Simulation summary

Calculations on interstitial S in Pt (Fm-3m) (under 1 bar each of H2S and H2, if no compound forms) with PBEsol on rescaled r2SCAN geometries (remark: not checked against measurements; run without spin, though r2SCAN would give the crystal moments; the small cell strains the interstitial, raising its energy) yield a log₁₀ ceq (dissolved S atoms per host atom, T = 100 °C) of -41.7, a log₁₀ ceq (dissolved S atoms per host atom, T = 400 °C) of -24.3 and a log₁₀ ceq (dissolved S atoms per host atom, T = 800 °C) of -16.1. With RPBE on rescaled r2SCAN geometries, we obtain for an interstitial S atom in NbAl3 (niobium trialuminide) (I4/mmm) (H2S/H2 atmosphere at 1 bar per gas, in the absence of compound formation) (remark: not checked against measurements) a log₁₀ ceq (dissolved S atoms per host atom, T = 100 °C) of -56.0, a log₁₀ ceq (dissolved S atoms per host atom, T = 400 °C) of -32.4 and a log₁₀ ceq (dissolved S atoms per host atom, T = 800 °C) of -21.3.